Calculations on C12H12N2Te2 (P-1) with r2SCAN+D3(BJ) (remark: doubtful: the cell may not be fully relaxed) yield a mean electron mass of 1.21 m_e.